DFT results

PBE0-D3(BJ)//ωB97X-D3(BJ) predicts that gaseous Co(CO) (name: carbonylcobalt) has a VIE of 6.99 eV and an adiabatic ionization energy (AIE) of 6.79 eV. PBE0-D3(BJ)//ωB97X-D3(BJ) predicts that gaseous Zn(O2CH) (name: (formato)zinc) (remark: not checked against measurements) has a VIE of 8.51 eV, an adiabatic ionization energy (AIE) of 8.33 eV, an E(neutral) − E(anion) with both at the neutral equilibrium geometry of 1.39 eV, an AEA (anion rearranges) of 1.90 eV and an anion VDE (rearranged anion structure) of 2.53 eV. ωB97M-V//ωB97X-D3(BJ) gives gaseous Li(MeCp) (name: (methylcyclopentadienyl)lithium) (remark: not checked against measurements) a VIE of 7.68 eV and an adiabatic ionization energy (AIE) of 7.24 eV. PBE0-D3(BJ)//ωB97X-D3(BJ) predicts that gaseous YCl2Br (name: bromodichloroyttrium) (remark: not checked against measurements) has a VIE of 10.58 eV, an adiabatic ionization energy (AIE) of 10.01 eV, an E(neutral) − E(anion) with both at the neutral equilibrium geometry of 1.50 eV, an electron affinity (adiabatic) of 1.59 eV and an anion vertical electron detachment energy (VEDE) of 1.75 eV. PBE0-D3(BJ)//ωB97X-D3(BJ) predicts that gaseous SiH2(OtBu) (name: (tert-butoxo)dihydridosilicon) (remark: not checked against measurements) has a VIE of 7.77 eV, an adiabatic ionization energy (AIE) of 6.75 eV, an E(neutral) − E(anion) with both at the neutral equilibrium geometry of 0.39 eV, an electron affinity (adiabatic) of 1.13 eV and an anion vertical electron detachment energy (VEDE) of 1.80 eV. B2GP-PLYP-D3(BJ)//ωB97X-D3(BJ) predicts that gaseous AsH(SiH3) (name: hydrido(silyl)arsenic) (remark: not checked against measurements) has a VIE of 9.01 eV, an IP_ad (cation rearranges during geometry optimization) of 8.02 eV, an E(neutral) − E(anion) with both at the neutral equilibrium geometry of 1.52 eV, an electron affinity (adiabatic) of 1.66 eV and an anion vertical electron detachment energy (VEDE) of 1.79 eV. ωB97M-V//ωB97X-D3(BJ) gives gaseous RuCl2(CO) (name: carbonyldichlororuthenium) (remark: not checked against measurements) a VIE of 9.62 eV, an E(neutral) − E(anion) with both at the neutral equilibrium geometry of 3.00 eV, an electron affinity (adiabatic) of 3.15 eV and an anion vertical electron detachment energy (VEDE) of 3.31 eV. r2SCAN-D4//ωB97X-D3(BJ) gives gaseous BCl2(OSiMe3) (name: dichloro(trimethylsiloxy)borane) (remark: not checked against measurements) a VIE of 9.84 eV and an adiabatic ionization energy (AIE) of 9.44 eV.